With optB88-vdW, we obtain for orthorhombic Cd2Zn3S3Se2 (space group Imm2, #44) ((010)-plane biaxial strain: +3%) an energy relative to the unstrained cell of 12.85 meV/atom and a mean in-plane stress, positive in tension of 3.005 GPa. Calculations on rhombohedral MgZrN2 (space group R-3m, #166) ((0001)-plane biaxial strain: -3%, cell clamped out of plane) with r²SCAN yield an energy relative to the unstrained cell of 38.57 meV/atom and a mean in-plane stress, positive in tension of -18.82 GPa. Calculations on KMg4SbBi2 (space group P4/mmm) (+2.4% uniaxial strain along [001]) with PBEsol+D3(BJ) yield an energy relative to the unstrained cell of 2.259 meV/atom and a uniaxial stress, positive in tension of 1.024 GPa. With PET-OMat-S (machine-learned potential), we obtain for monoclinic Pb4SSe2Te (space group P2/m, #10) ((001)-plane biaxial strain: -1.6%) an energy relative to the unstrained cell of 2.615 meV/atom and a mean in-plane stress, positive in tension of -0.880 GPa. Calculations on 15R-zinc sulphide (space group R3m, #160) (uniaxial strain ε = -1.5% along [1-100]) with r²SCAN yield an energy relative to the unstrained cell of 1.329 meV/atom and a uniaxial stress, positive in tension of -1.440 GPa. Calculations on hexagonal ordered W0.75Mo0.25Se2 (space group P-6m2, #187) ((0001)-plane biaxial strain: +2.4%) with r2SCAN+rVV10 yield an energy relative to the unstrained cell of 16.82 meV/atom and a mean in-plane stress, positive in tension of 5.241 GPa. With HSE06, we obtain for Zr2VAl3 (space group R-3m) (-2.4% uniaxial strain along [0001]) (remark: doubtful) an energy relative to the unstrained cell of 7.177 meV/atom and a uniaxial stress, positive in tension of -5.509 GPa. Calculations on tetragonal AgHg2GaTe4 (space group I-42m, #121) ((001)-plane biaxial strain: +2.4%) with r²SCAN yield an energy relative to the unstrained cell of 4.712 meV/atom and a mean in-plane stress, positive in tension of 0.927 GPa. Calculations on orthorhombic In4S4TeSe (space group Imm2, #44) (+3% shear deformation between [010] and [001]) with LDA yield an energy relative to the unstrained cell of 1.132 meV/atom and a shear stress of 0.416 GPa. With PET-MAD-S 1.6 (machine-learned potential), we obtain for tetragonal beryllium oxide (space group P42/mnm, #136) (uniaxial strain ε = +2% along [110]) an energy relative to the unstrained cell of 3.046 meV/atom and a uniaxial stress, positive in tension of 6.851 GPa. Calculations on tetragonal WO3 (space group P4/ncc) (-1.5% uniaxial strain along [110]) with r²SCAN yield an energy relative to the unstrained cell of 2.712 meV/atom and a uniaxial stress, positive in tension of -4.449 GPa. Calculations on MgZn3O4 (space group P-4m2) (+3% biaxial strain in the (001) plane, other dimensions held) with vdW-DF2 yield an energy relative to the unstrained cell of 16.61 meV/atom and a mean in-plane stress, positive in tension of 6.641 GPa. Calculations on Cd3HgTe4 (space group R3m) (+2.25% uniaxial strain along [1-100]) with PET-OMat-S (machine-learned potential) yield an energy relative to the unstrained cell of 2.126 meV/atom and a uniaxial stress, positive in tension of 0.855 GPa. With MACE-MPA-0+D3(BJ) (machine-learned potential), we obtain for monoclinic aluminium sulfide (space group C2/m, #12) ((001)-plane biaxial strain: -2%) an energy relative to the unstrained cell of 7.162 meV/atom and a mean in-plane stress, positive in tension of -2.702 GPa. With r2SCAN+D3(BJ), we obtain for InSiTe3 (space group P-31m) (-0.8% uniaxial strain along [1-100]) an energy relative to the unstrained cell of 0.460 meV/atom and a uniaxial stress, positive in tension of -0.592 GPa. Calculations on tetragonal ordered CdS0.2Te0.8 (space group I-4, #82) (+3.38% shear deformation between [001] and [110]) with Stillinger-Weber (force field) yield an energy relative to the unstrained cell of 3.022 meV/atom and a shear stress of 0.893 GPa. With PET-OMat-S+D3(BJ) (machine-learned potential), we obtain for orthorhombic sodium metaborate (space group Cmc21, #36) (uniaxial strain ε = +3% along [010]) (remark: doubtful: it relaxed to a cell whose proportions differ from the given one's by over 8%) an energy relative to the unstrained cell of 2.885 meV/atom and a uniaxial stress, positive in tension of 2.506 GPa. With PBEsol, we obtain for MgZnO2 (space group P-4m2) (+2% biaxial strain in the (001) plane) an energy relative to the unstrained cell of 2.541 meV/atom and a mean in-plane stress, positive in tension of 1.711 GPa. Calculations on InGa2Te2Se (space group Cm) (-1.5% biaxial strain in the (001) plane) with rVV10 yield an energy relative to the unstrained cell of 2.703 meV/atom and a mean in-plane stress, positive in tension of -0.930 GPa. With PET-MAD-S 1.6 (machine-learned potential), we obtain for tetragonal hafnium silicate (space group I41/amd, #141) (uniaxial strain ε = -3% along [110]) an energy relative to the unstrained cell of 5.092 meV/atom and a uniaxial stress, positive in tension of -5.040 GPa. With r²SCAN, we obtain for rhombohedral In2Al3As2Sb3 (space group R3m, #160) ((0001)-plane biaxial strain: -4.5%) an energy relative to the unstrained cell of 49.23 meV/atom and a mean in-plane stress, positive in tension of -6.398 GPa. Calculations on Li3SbS4 (space group P-43m) (-0.5% biaxial strain in the (001) plane) with MACE-MPA-0 (machine-learned potential) yield an energy relative to the unstrained cell of 0.147 meV/atom and a mean in-plane stress, positive in tension of -0.213 GPa. Calculations on monoclinic Ta3Nb3As3Sb2P (space group C2, #5) ((001)-plane biaxial strain: -0.75%) with PET-MAD-S 1.6+D3(BJ) (machine-learned potential) yield an energy relative to the unstrained cell of 2.474 meV/atom and a mean in-plane stress, positive in tension of -2.941 GPa. With PBEsol, we obtain for trigonal magnesium orthosilicate (space group P-3m1, #164) (uniaxial strain ε = +2.4% along [1-100]) an energy relative to the unstrained cell of 2.287 meV/atom and a uniaxial stress, positive in tension of 2.804 GPa. Calculations on tetragonal W2SO5 (space group P4mm, #99) ((110)-plane biaxial strain: +1.5%, cell clamped out of plane) with PBEsol (remark: doubtful: it relaxed to a cell whose proportions differ from the given one's by over 8%) yield an energy relative to the unstrained cell of 4.938 meV/atom and a mean in-plane stress, positive in tension of 2.864 GPa. Calculations on Sc3AlN4 (space group C2/m) (+1.5% biaxial strain in the (001) plane) with r²SCAN yield an energy relative to the unstrained cell of 6.477 meV/atom and a mean in-plane stress, positive in tension of 6.529 GPa. With r2SCAN+rVV10, we obtain for orthorhombic AgTlTe (space group Pnma, #62) ((001)-plane biaxial strain: +0.8%) an energy relative to the unstrained cell of 0.317 meV/atom and a mean in-plane stress, positive in tension of 0.225 GPa. Calculations on orthorhombic Cs2CdS2 (space group Ibam, #72) ((010)-plane biaxial strain: +0.8%) with PBEsol yield an energy relative to the unstrained cell of 0.535 meV/atom and a mean in-plane stress, positive in tension of 0.314 GPa. With PBEsol, we obtain for monoclinic Cu2CdSnS2Se2 (space group C2, #5) ((001)-plane biaxial strain: -0.75%) an energy relative to the unstrained cell of 0.649 meV/atom and a mean in-plane stress, positive in tension of -0.629 GPa. Calculations on rhombohedral In4GaP2Sb3 (space group R3m, #160) ((0001)-plane biaxial strain: +1%) with PBEsol yield an energy relative to the unstrained cell of 1.926 meV/atom and a mean in-plane stress, positive in tension of 1.029 GPa. Calculations on Cs2HgPo2 (space group C2/m) (+1% uniaxial strain along [001]) with PBEsol yield an energy relative to the unstrained cell of 0.205 meV/atom and a uniaxial stress, positive in tension of 0.091 GPa. With PET-OMat-S (machine-learned potential), we obtain for MgSO4 (space group I-4) (+1% uniaxial strain along [001]) an energy relative to the unstrained cell of 0.100 meV/atom and a uniaxial stress, positive in tension of 0.182 GPa.